Crystal  Symmetry  Case  Functional  Remark  Result  experiment
zinc-blende ZnTe  -  magnesium-for-zinc substitution (MgZn), 1-in-16 replacement  HSE06@PBE  -  calculated widest gap near the Fermi level 1.940 eV; calculated gap between filled and empty levels 1.940 eV  undoped ZnTe (sphalerite, F-43m): band gap = 2.2 eV
SiC3  Imm2  -  GFN1-xTB (tight binding)  -  volume 8.4 Å³/atom  -
MgSiO3 (0 0 1)  Pnma  7.2 Å thick layer  GGA-PBE  -  mean distance to the nearest neighbour 1.822 Å; distance between the film's outermost nuclei 6.546 Å; shortest distance between two atoms 1.665 Å  -
Mg2SiGeN4  Pc  -  GGA-PBEsol  doubtful: it includes the strain energy of another functional's geometry  energy of mixing from MgGeN2 and MgSiN2 in the Pna21 structure 2.672 meV/atom  -
HfZrC2  P4/mmm  (110) surface, 4.7 Å film  PW91  doubtful  density of states within about 0.2 eV of the Fermi level 0.080 states/eV per atom  -
TiTaC2  R-3m  -  GGA-PBEsol  -  lattice constant a 3.097 Å; lattice constant c 15.11 Å  -
wurtzite BAs  P63mc  Sn substituting for As, under -2% of biaxial strain in the (0001) plane, 1 in 18  GGA-PBEsol  -  calculated widest gap near the Fermi level 0.702 eV; calculated gap between filled and empty levels 0.000 eV  undoped BAs (zincblende, F-43m): band gap = 1.82 eV
Fe2PtNi  Pmmm  -  optB88-vdW  doubtful: it includes the strain energy of another functional's geometry  formation energy -0.12 eV/atom  -
Na6ZnSn2 (0 1 0)  C2/m  5.4 Å thick layer  PET-OMAD-S (machine-learned potential)  -  surface energy 0.30 J/m2  -
In6AsP2Sb3 (10-10)  P31m  20.1 Å thick layer  WC  -  electron affinity 4.31 eV  -
diamond cubic Si  Fd-3m  (001) surface, 12.3 Å film, hydrogen-capped  GGA-PBE  -  distance between the film's outermost nuclei other than H 10.89 Å; shortest distance between two atoms other than H 2.356 Å  -
Sn3GeS2Se6  -  two-dimensional (2D) nanosheet  PBEsol+D3  doubtful  electron affinity 5.24 eV  -
ZnSiN2 (11-20)  R3m  9.3 Å thick layer  GGA-PBE  -  ionization potential 5.42 eV  -
Ta2AsP  Imm2  (010) surface, 3.4 Å film  GGA-PBEsol  doubtful: it includes the strain energy of another functional's geometry  surface energy 2.06 J/m2  -
Ge3Si3N8  Pm  neutral germanium-site vacancy (VGe) (site 1 of 3), 28-atom supercell, referenced to the pure elements  PET-OMat-S (machine-learned potential)  -  formation energy 8.83 eV  -
Li2ClF (1 1 0)  P4/mmm  7.1 Å thick layer  AM05  -  electron affinity 0.49 eV  -
M'-YTaO4  P2/c  neutral Y-on-Ta antisite, 24-atom cell  GGA-PBE  -  net spin moment of the cell 2 μB; largest spin moment on one atom 0.314 μB  -
InGaAlAs3 (0 1 0)  Imm2  6.2 Å thick layer  r²SCAN  -  surface energy 0.75 J/m2  -
BeGeAs2 (11-20)  R3m  5.7 Å thick layer  LDA  -  mean distance to the nearest neighbour 2.255 Å; distance between the film's outermost nuclei 4.240 Å; shortest distance between two atoms 2.165 Å  -
HgZnSeTe  R3m  -  Stillinger-Weber (force field)  without LO-TO splitting  highest zone-center phonon 291 cm-1  -
IrPtGeSi (0 1 0)  Pmc21  12.2 Å thick layer  r²SCAN+SOC  doubtful: it includes the strain energy of another functional's geometry  surface energy 2.05 J/m2  -
lautite (CuAsS)  -  (0 0 1) surface plane, 10.7 Å thick layer  GGA-PBEsol  -  density of states within about 0.2 eV of the Fermi level 0.421 states/eV per atom  -
C2GeSi5 (0 1 0)  Cm  7.1 Å thick layer  GGA-PBE  doubtful  density of states within about 0.2 eV of the Fermi level 0.176 states/eV per atom  -
rutile-type WO2 (1 0 0)  -  7.4 Å thick layer  GGA-PBEsol  -  work function 6.07 eV  WO2 (P21/c): work function = 4.95 eV